Simulation summary

* YScGaAlN4 (space group P2/m): LAK (remark: doubtful: it includes the strain energy of another functional's geometry) energy of mixing from YSc2AlN4 and YGa2AlN4 in the P2/m structure 48.28 meV/atom